Calculated properties

* cubic CrGeV6 in Pm-3, no. 200, neutral Vac_V, 32-site supercell: r2SCAN D(E) averaged from about 0.4 eV below to about 0.4 eV above EF 0.977 states/eV per atom
* orthorhombic Al3Co in Cmcm, no. 63: LDA D(E) averaged from about 0.4 eV below to about 0.4 eV above EF 0.318 states/eV per atom
* trigonal Ag3O in P-31m, no. 162: r2SCAN+D4 D(E) averaged from about 0.4 eV below to about 0.4 eV above EF 0.169 states/eV per atom
* orthorhombic Ni2Sc5Sn in Fmmm, no. 69, Co_Ni, 1 in every 8 substituted: r2SCAN D(E) averaged from about 0.4 eV below to about 0.4 eV above EF 1.074 states/eV per atom
* tetragonal Al3Ru2 in I4/mmm, no. 139, Co_Ru, 1 in every 10 substituted: r2SCAN D(E) averaged from about 0.4 eV below to about 0.4 eV above EF 0.255 states/eV per atom
* orthorhombic AlPd3Zn2Zr3 in Amm2, no. 38: PBEsol (remark: doubtful: it relaxed to a cell whose proportions differ from the given one's by over 8%) D(E) averaged from about 0.4 eV below to about 0.4 eV above EF 0.669 states/eV per atom
* orthorhombic CoNiRuV in Pmmm, no. 47, neutral Co_Ru, 32-site supercell: r2SCAN (remark: doubtful) D(E) averaged from about 0.4 eV below to about 0.4 eV above EF 0.631 states/eV per atom, spin polarization P close to the Fermi level -40.32 %, total spin moment ms of the cell 11.71 Bohr magnetons, maximum site-projected spin moment 1.656 Bohr magnetons
* tetragonal CuGa2V in P4/mmm, no. 123, Ag_Cu, 1 in every 8 substituted: optB86b-vdW D(E) averaged from about 0.4 eV below to about 0.4 eV above EF 0.449 states/eV per atom
* trigonal Ga6NTi10 in P-31m, no. 162: optB88-vdW D(E) averaged from about 0.4 eV below to about 0.4 eV above EF 0.935 states/eV per atom
* orthorhombic AlMgPt in Pnma, no. 62, neutral V_Mg, 24-site supercell: LDA D(E) averaged from about 0.4 eV below to about 0.4 eV above EF 0.366 states/eV per atom
* Y2Pt3AlGe4 in P-4m2, In substituting for Ge (site 3 of 3), 1 in 16: HSE06 (remark: doubtful) D(E) averaged from about 0.4 eV below to about 0.4 eV above EF 0.246 states/eV per atom
* monoclinic Ba6FO5 in C2/m, no. 12: PBEsol D(E) averaged from about 0.4 eV below to about 0.4 eV above EF 0.180 states/eV per atom, G_Hill 35.04 GPa, E_Hill 90.55 GPa, νH 0.292, polycrystalline longitudinal elastic wave velocity vl 4.383 km s⁻¹, polycrystalline shear wave velocity 2.375 km s⁻¹
* L21 Co2GaV, Ir_Co, 25% Ir-doped: SCAN D(E) averaged from about 0.4 eV below to about 0.4 eV above EF 0.344 states/eV per atom, total spin moment ms of the cell 4 Bohr magnetons, maximum site-projected spin moment 1.502 Bohr magnetons
* orthorhombic SiTa in Pnma, no. 62: HSE06 D(E) averaged from about 0.4 eV below to about 0.4 eV above EF 0.399 states/eV per atom
* orthorhombic LaPd4Zn in Cmmm, no. 65, neutral La_i, 36-site supercell: r2SCAN D(E) averaged from about 0.4 eV below to about 0.4 eV above EF 0.366 states/eV per atom
* hexagonal Rh3Ti in P63/mmc, no. 194, Ru_Rh, 1 in every 18 substituted: r2SCAN D(E) averaged from about 0.4 eV below to about 0.4 eV above EF 0.821 states/eV per atom
* orthorhombic Hf2Ni3 in Cmce, no. 64: LDA D(E) averaged from about 0.4 eV below to about 0.4 eV above EF 0.936 states/eV per atom
* triclinic Sc3Se2Te2 in P-1, no. 2: HISS D(E) averaged from about 0.4 eV below to about 0.4 eV above EF 0.268 states/eV per atom
* triclinic AgAu5In6Sn3 in P1, no. 1: r2SCAN+D3(BJ)-ATM D(E) averaged from about 0.4 eV below to about 0.4 eV above EF 0.334 states/eV per atom
* tetragonal PdRu3Ti8 in P4/mmm, no. 123, neutral V_Pd, 48-site supercell: PBEsol D(E) averaged from about 0.4 eV below to about 0.4 eV above EF 0.963 states/eV per atom
* TiW2MoAl12 in Pmm2, neutral Al vacancy (site 1 of 8), 32-atom cell: PBEsol D(E) averaged from about 0.4 eV below to about 0.4 eV above EF 0.261 states/eV per atom
* monoclinic B4CoFe3 in Cm, no. 8: LDA D(E) averaged from about 0.4 eV below to about 0.4 eV above EF 0.870 states/eV per atom, spin polarization P close to the Fermi level -32.07 %, maximum site-projected spin moment 0.741 Bohr magnetons
* rhombohedral Al3PtTa2 in R-3m, no. 166: PBEsol D(E) averaged from about 0.4 eV below to about 0.4 eV above EF 0.477 states/eV per atom
* hexagonal Ge3Y5 in P63/mcm, no. 193, Pd_Ge, 1 in every 12 substituted: r2SCAN D(E) averaged from about 0.4 eV below to about 0.4 eV above EF 0.609 states/eV per atom